DFT results

Crystal & Space group & System & Method & Remark & Result \\
\hline
Mn2SnPb3 & Fmm2 & - & MACE-MPA-0 (machine-learned potential) & - & transverse acoustic velocity vT in polycrystalline form 1.410 km s⁻¹; θD from the mean sound velocity 163.7 K \\
Au2Pd3Sn2 & C2/m & (001) face, film thickness 19.6 Å & r2SCAN+SOC & - & E_surf 0.90 J m-2 \\
A15 Mo3Ir & - & hafnium replacing molybdenum, doped with 16.7% hafnium & DFT-PBEsol & - & DOS near EF (about ±0.4 eV) 0.994 states/eV per atom \\
PdNiAuIn2 & P3m1 & - & MACE-MPA-0 (machine-learned potential) & - & lowest Γ-point phonon frequency excluding acoustic modes (imaginary reported as negative) 64.22 cm-1 \\
Sb2Si2O7 & C2/m & - & SevenNet-0+D3(BJ) (machine-learned potential) & doubtful: it relaxed to a cell whose proportions differ from the given one's by over 8% & highest Γ-point phonon frequency of the simulation cell 1002 cm-1 \\
Ge (germanium) & P4_32_12 & substitutional nickel (site 1 of 2), 1 in every 48 substituted & DFT-r2SCAN & - & unit-cell edge length a 5.938 Å; lattice parameter c 7.091 Å; average distance from the dopant site to its 4 nearest neighbors 2.347 Å; relative change in volume per atom -0.728 % \\
CrAl4 & I4/m & - & r2SCAN+SOC & - & DOS near EF (about ±0.2 eV) 0.355 states/eV per atom; maximum local spin moment 0.726 μB; magnitude of the largest atomic orbital magnetic moment 0.003 μB \\
VSn2S4Se2 & C2/m & sheet, 1 layer & r2SCAN+D3(BJ) & - & formation enthalpy -0.55 eV/atom \\
MgScHf & P4/nmm & (100) face, film thickness 11.1 Å & DFT-HSE06 & - & work function Φ 3.23 eV \\
Ga5AlP2Sb4 & P1 & neutral antisite phosphorus on the antimony sublattice (next to 4 Ga), pure-element reservoirs, 24-atom supercell & DFT-PBEsol & - & formation energy E_f -0.34 eV \\
CuMn2Ge2 & P2/c & arsenic replacing germanium (6-fold site), 1 in every 12 substituted & DFT-PBEsol & - & DOS near EF (about ±0.4 eV) 0.615 states/eV per atom; electron spin polarization in an energy window around EF -11.98 %; total magnetic moment per cell 19.65 μB; maximum local spin moment 1.795 μB \\
anti-ThCr2Si2-type La2BiO2 & - & calcium replacing lanthanum, 1 in every 10 substituted & DFT-r2SCAN & - & DOS near EF (about ±0.4 eV) 0.163 states/eV per atom \\